First-principles data

[DFT (r2SCAN)] hexagonal Ba₇F₁₂Cl₂ (space group P6̄): calculated widest gap near the Fermi level = 6.706 eV, calculated gap between filled and empty levels = 6.706 eV
[hybrid DFT (HSE06)] CsRb2BiF6 (space group R3), Sb substituting for Bi, 1 in 4: calculated widest gap near the Fermi level = 5.431 eV, calculated gap between filled and empty levels = 5.431 eV
[SOGGA] half-Heusler TaCoSn (space group F-43m), Hf substituting for Ta, 1 in 8: calculated widest gap near the Fermi level = 0.936 eV, calculated gap between filled and empty levels = 0.000 eV
[optB88-vdW] rhombohedral CaY₂ZrO₆ (space group R3), barium at the yttrium position (Ba_Y) (site 2 of 2), 1 out of 8: calculated widest gap near the Fermi level = 4.545 eV, calculated gap between filled and empty levels = 0.000 eV
[evGW0@r2SCAN] K3CuC4N4 (space group R3c), Si substituting for C (2-fold site), 1 in 8: calculated widest gap near the Fermi level = 5.952 eV, calculated gap between filled and empty levels = 5.952 eV
[hybrid DFT (HSE06)] hexagonal Sr₇H₁₂Br₂ (space group P6̄), neutral vacancy on the bromine sublattice (V_Br) (15-fold site), calculated in a cell of 63 atoms: calculated widest gap near the Fermi level = 2.583 eV, calculated gap between filled and empty levels = 1.199 eV, net spin moment of the cell = 1 μB, largest spin moment on one atom = 0.013 μB
[hybrid DFT (HSE06)] rhombohedral CaIn₂TiO₆ (space group R3), mercury at the indium position (Hg_In) (site 2 of 2), 1 out of 14 (remark: doubtful: the cell's symmetry or starting geometry may have kept it from a lower structure): calculated widest gap near the Fermi level = 3.039 eV, calculated gap between filled and empty levels = 0.655 eV
[GW (G0W0 from PBEsol)] BeCdHg6Se8 (space group P-42m), neutral Se vacancy (next to 1 Cd and 3 Hg), 32-atom cell: calculated widest gap near the Fermi level = 0.696 eV, calculated gap between filled and empty levels = 0.696 eV